When the removal of one surface atom as SiBr(g) on initially bare 4H-SiC(11-20), after adsorbing 7.5 HBr per nm² (1.07 nm² cell) is calculated with HSE06//r2SCAN+rVV10 (remark: not checked against measurements; an upper bound), the energy required for removal at the least strongly held site found, any ligands being taken from the surface is 7.74 eV.